When orthorhombic Cu4 Si1 Sr1 (space group Cmmm, orthorhombic) is calculated with r²SCAN, the volume is 15.7 Å³ per atom. When TiCu2Zn (space group P4/mmm) is calculated with r²SCAN, the volume is 13.3 Å³ per atom. When triclinic C₁₂H₂₀N₂O₅ (space group P-1, triclinic) is calculated with r2SCAN+rVV10, the volume is 7.8 Å³ per atom. We ran r2SCAN+U on monoclinic Cu2 F6 Y1 (space group C2/m, monoclinic) and found that its volume is 13.6 Å³ per atom. We ran r²SCAN on rhombohedral Co3 Si7 Y1 (space group R-3c, rhombohedral) and found that its volume is 13.2 Å³ per atom. When tetragonal Fe1 Ga5 Sc1 (space group P4/mmm, tetragonal) is calculated with r²SCAN, the volume is 16.2 Å³ per atom. When Li3Ag3CuF8 (space group C2/m) is calculated with r²SCAN, the volume is 11.8 Å³ per atom. We ran r²SCAN on Mn4GeSe8 (space group R-3m) and found that its volume is 22.4 Å³ per atom. When tetragonal Cu2 Mn1 Te4 Tl1 (space group I-42m, tetragonal) is calculated with r2SCAN+rVV10, the volume is 28.9 Å³ per atom. When AgPt2F11 (space group I4/mcm) is calculated with r²SCAN, the volume is 14.6 Å³ per atom. We ran r²SCAN on BaSr11Al4O16F4 (space group P422) and found that its volume is 14.3 Å³ per atom. When cubic Co4 Ga4 Y3 (space group I-43m, cubic) is calculated with r²SCAN, the volume is 17.5 Å³ per atom. We ran r2SCAN+rVV10 on monoclinic Ag1 Mn1 Sr1 Te3 (space group P2₁/m, monoclinic) and found that its volume is 27.7 Å³ per atom. When tetragonal Au2 Lu2 Sn1 (space group P4₂/mnm, tetragonal) is calculated with r²SCAN, the volume is 22.0 Å³ per atom. When K3Sr2NpS6 (space group C2/m) is calculated with r2SCAN+rVV10, the volume is 27.7 Å³ per atom. We ran r2SCAN+rVV10 on triclinic Al1 Cl3 H9 N3 (space group P-1, triclinic) and found that its volume is 10.7 Å³ per atom. When monoclinic Br2 Cl4 Np1 Tl2 (space group C2/m, monoclinic) is calculated with r2SCAN+rVV10, the volume is 30.8 Å³ per atom. We ran r²SCAN on monoclinic K2 O11 Sb4 (space group C2/m, monoclinic) and found that its volume is 15.6 Å³ per atom. We ran r²SCAN on Cs3Ca2PbF9 (space group P-3m1) and found that its volume is 19.7 Å³ per atom. When KAgUS3 (space group P21/m) is calculated with r2SCAN+rVV10, the volume is 25.6 Å³ per atom. When hexagonal Ge4 Np5 (space group P6₃/mcm, hexagonal) is calculated with r²SCAN, the volume is 23.4 Å³ per atom. We ran r2SCAN+rVV10 on Rb2NbOCl5 (space group I4mm) and found that its volume is 26.4 Å³ per atom. We ran r²SCAN on hexagonal Ni12 P7 V2 (space group P-6, hexagonal) and found that its volume is 11.3 Å³ per atom. We ran r²SCAN on monoclinic Au1 La2 Sn1 (space group P2₁/m, monoclinic) and found that its volume is 30.4 Å³ per atom. We ran r²SCAN on cubic Al1 Os1 (space group Pm-3m, cubic) and found that its volume is 13.5 Å³ per atom. We ran r2SCAN+U on monoclinic Bi1 Ca1 Mn1 O5 (space group P2₁/c, monoclinic) and found that its volume is 15.7 Å³ per atom. When triclinic C₁₃H₁₅Fe₂O₆PS₂ (space group P-1, triclinic) is calculated with r2SCAN+rVV10, the volume is 10.7 Å³ per atom. We ran r²SCAN on tetragonal Au1 Pd1 Si2 Y1 (space group I-4m2, tetragonal) and found that its volume is 17.6 Å³ per atom. When tetragonal Al2 Cu1 Pd1 (space group P4/mmm, tetragonal) is calculated with r²SCAN, the volume is 13.6 Å³ per atom. When CaAcReO6 (space group P312) is calculated with r²SCAN, the volume is 15.3 Å³ per atom. When tetragonal Co1 Sc1 Sn1 (space group P4/nmm, tetragonal) is calculated with r²SCAN, the volume is 19.3 Å³ per atom. When monoclinic Au2 In2 S1 Se3 (space group C2, monoclinic) is calculated with r2SCAN+rVV10, the volume is 25.9 Å³ per atom.